Calculated properties

Within ωB97M-V//r²SCAN+rVV10, the reaction Hhfac → hfac* + H* (by O-H scission, opening one of the surface's Si-O bonds; Hhfac = hexafluoroacetylacetone (enol)) on methylated a-SiO2 slab modeling SiOCH, bearing 2.8 Si-CH3 groups and 1.4 OH groups per nm² (lateral cell area: 1.45 nm²) (remark: r2SCAN+rVV10 missed its lab check on barriers; one patch of a glass that a learned potential made; the slab may have a lower form) is found to have an activation barrier from the adsorbed state of 1.74 eV and a ΔE‡ relative to the separated reactants of 0.86 eV.